Calculated properties

[DFT (r2SCAN)] monoclinic TaZrSr2O6 in C2/m: plasma frequency = 3.48 eV, rms Fermi velocity = 5.29 ×10⁵ m/s, resistivity times mean free path = 21.4 ×10⁻¹⁶ Ω m², lowest plasma frequency = 3.34 eV, highest plasma frequency = 3.59 eV, resistivity times mean free path along best axis = 20.5 ×10⁻¹⁶ Ω m²